Computed values

HSE06-D3(BJ)//r²SCAN+rVV10 gives the reaction O-H* + Mo(NMe2)4 → O-Mo(NMe2)3* + HNMe2 (first ligand exchange) on α-cristobalite SiO2(101) with 4.9 single silanols per nm² (1.63 nm² cell) (remark: not checked against measurements) an E_ads before reaction (negative = bound) of -1.01 eV and a reaction energy ΔE, separated reactants → separated products, at the most favorable site found of -1.16 eV. HSE06-D3(BJ)//r²SCAN+rVV10 with a ωB97M-V cluster correction predicts that the etch step (*Si)(*SiH)2SiH + H2O(g) → (*Si)(*SiH)2Si(OH) + H2(g) (H2O replacing H) on Si(110):H (1 H per top Si) (A_cell = 1.25 nm²) (remark: not checked against measurements) has an adsorption energy E_ads before reaction (negative = exothermic) of -0.12 eV, an energy of reaction for infinitely separated reactants and products of -0.55 eV, an E(adsorbed products) − E(separated reactants) of -0.60 eV and an E_des of the gaseous product of 0.05 eV. HSE06-D3(BJ)//r²SCAN+rVV10 gives the etch step (*Ge)2(*GeCl)GeCl + HCl(g) → (*Ge)2GeCl2 + *GeHCl (HCl breaking the Ge-Ge dimer bond) on Ge(100)-(2×1):Cl with one Cl on each dimer atom (1.28 nm² slab cell) (remark: not checked against measurements) an E_ads before reaction (negative = bound) of -0.17 eV and a reaction energy relative to the separated reactants of 0.12 eV. r²SCAN+rVV10 gives the reaction N-AlMe2* + NH3 → N-AlMe(NH2)* + CH4 (co-reactant's ligand exchange; following N-H* + AlMe3 → N-AlMe2* + CH4; the grafted Al is bonded to one N and two NH2 of the surface) on beta-Si3N4 (0001) surface, 6.0 NH2/nm² + 6.0 NH/nm² (in-plane supercell area 1.50 nm²) (remark: not checked against measurements) an E_ads before reaction (negative = bound) of -0.41 eV, an E_rxn (separated products vs. separated reactants) of -0.89 eV, a reaction energy ΔE, separated reactants → separated products, at the most favorable site found of -1.29 eV, a reaction energy to the adsorbed product state, referenced to the separated reactants, before desorption of -1.03 eV and a ΔE_des of the gaseous product of 0.15 eV.